DFT results

Compound, Symmetry, Case, Method, Remark, Work function [eV]
ClOPu, "P4/nmm, tetragonal", "(100) face, 5.9 Å film", DFT (PBEsol), doubtful, 3.26
Co5Mn3Ni2, "P4/mmm, tetragonal", "(110) face, 6.9 Å film", DFT-LDA, not the ground state, 4.51
Co2IrTi3, "P-3m1, trigonal", "(10-10) face, 11.0 Å film", DFT (PBEsol), -, 4.03
Bi2CoTi4, "I4/mcm, tetragonal", "(101) face, 8.7 Å film", HSEsol, -, 3.83